compound	case	theory	result
the second transition state in the aqueous cleavage of the Sn-O bond of Sn(OH)3-OSi(OH)3 (a cluster model of a silicate of Sn) by HF2⁻	3 further explicit waters, etchant at 1 mol/L, a path on which the metal first binds the new group; at this point: Sn-F forms	B3LYP-D4/C-PCM	internuclear distance of the scissile Sn–O bond to the leaving group 1.980 Å; magnitude of the imaginary frequency ν‡ 99 cm^-1; tin–fluorine separation along the forming bond 2.968 Å; angle between the forming bond and the leaving-group bond 79 °
second transition state in the aqueous cleavage of the Sn-O bond of Sn(OH)3-OGa(OH)2(H2O) (a cluster model of an oxide of In, Ga, Zn or Sn, such as IGZO or ITO) by HF	3 further explicit waters, etchant at 1 mol/L, a path on which the metal first binds the new group; at this point: Sn-O breaks	B3LYP-D4/C-PCM	internuclear distance of the scissile Sn–O bond to the leaving group 3.049 Å; magnitude of the imaginary frequency ν‡ 99 cm^-1
gaseous Sn(OH)3	-	PBE0-D3(BJ)	distance from the central Sn to the ligand O atom 1.972 Å; intrinsic atomic orbital (IAO) charge of the central Sn atom 1.38 e; QTAIM atomic charge q(Sn) at the central atom 1.81 e
first transition state (TS1) along the pathway by which HF breaks the Sn–O bond of Sn(OH)<sub>3</sub>-OSn(OH)<sub>3</sub> (a cluster representing SnO<sub>2</sub>) in water	4 further explicit waters, etchant at 1 mol/L, a path on which the metal first binds the new group; at this point: Sn-F forms and H transfer	B3LYP-D4/C-PCM	internuclear distance of the scissile Sn–O bond to the leaving group 2.153 Å; magnitude of the imaginary frequency ν‡ 48 cm^-1; tin–fluorine separation along the forming bond 3.273 Å; angle between the forming bond and the leaving-group bond 89 °